First-principles data

Formula  Symmetry  Method  Result
WMoTe₄  No. 187  r2SCAN+rVV10  hole mass (in the ab plane) 0.78 m_e; hole mass (along c) 2.2 m_e
RbAsO2  Pbcm  DFT (r2SCAN)  hole mass (along a) 3.5 m_e; hole mass (along c) 5.9 m_e; hole mass (along b) 8.0 m_e
Li₂Mn₃SbO₈  No. 12  r2SCAN+U  hole mass (along b) 1.1 m_e; hole mass (at 15° from the normal to the ab plane) 2.1 m_e; hole mass (at 15° from a) 31 m_e
LaBiO3  P21/m  DFT (r2SCAN)  hole mass (at 17° from a) 2.5 m_e; hole mass (at 17° from the normal to the ab plane) 3.0 m_e; hole mass (along b) 7.8 m_e